DFT results

Formula & Space group & System & Functional & Substitution energy [eV] \\
\hline
CdZn$_6$O$_7$ & No. 44 & Cu on the Zn site (Cu$_{Zn}$) (site 3 of 3), 1 in every 12 substituted & r²SCAN & 2.4 \\